{"formula": "Cs4Rb2PAs", "sg": "P-6m2", "xc": "HSEsol", "computed min. direct gap [eV]": 0.680}